Simulation summary

Heusler YAu2In (space group Fm-3m) / PET-OMat-S (machine-learned potential) / lowest optical phonon at the zone centre (negative if imaginary) 62.53 cm⁻¹
HgNO₂ (space group P2₁/c, no. 14) / rVV10 / lowest optical phonon at the zone centre (negative if imaginary) 25.46 cm⁻¹
HgGa₂S₂Se₂ (space group C2, no. 5), +3% shear strain between [100] and [010] / r2SCAN / lowest optical phonon at the zone centre (negative if imaginary) 47.22 cm⁻¹ / mean electronic relative permittivity 6.790 / long-wavelength refractive index (mean over directions) 2.606
VTiSi₂C₄ (space group P3m1, no. 156), on the lattice of WTiSi2C4 / MACE-MPA-0 (machine-learned potential) / lowest optical phonon at the zone centre (negative if imaginary) 82.04 cm⁻¹
KSnH (space group P2₁/m, no. 11) / PBEsol / lowest optical phonon at the zone centre (negative if imaginary) 72.30 cm⁻¹
PdCo2InSb (space group P3m1) / HSE06 / lowest optical phonon at the zone centre (negative if imaginary) 87.40 cm⁻¹
K₂HfI₆ (space group R3̄, no. 148) / rVV10 / lowest optical phonon at the zone centre (negative if imaginary) 13.52 cm⁻¹
TiTa₂W₃ (space group P4/mmm, no. 123) / PET-MAD-S 1.6 (machine-learned potential) / lowest optical phonon at the zone centre (negative if imaginary) 67.67 cm⁻¹
SrCuAs (space group P6₃/mmc, no. 194) / LDA / lowest optical phonon at the zone centre (negative if imaginary) 82.56 cm⁻¹
CdHgZn2Se4 (space group P-42m) / r2SCAN / lowest optical phonon at the zone centre (negative if imaginary) 31.61 cm⁻¹
RbLiZrF₆ (space group P312, no. 149) / r2SCAN / lowest optical phonon at the zone centre (negative if imaginary) 64.45 cm⁻¹ / mean electronic relative permittivity 1.948 / long-wavelength refractive index (mean over directions) 1.396 / birefringence (extraordinary less ordinary index) -0.019
ZnY₂ (space group P4/mmm, no. 123) / PET-MAD-S 1.6 (machine-learned potential) / lowest optical phonon at the zone centre (negative if imaginary) 67.16 cm⁻¹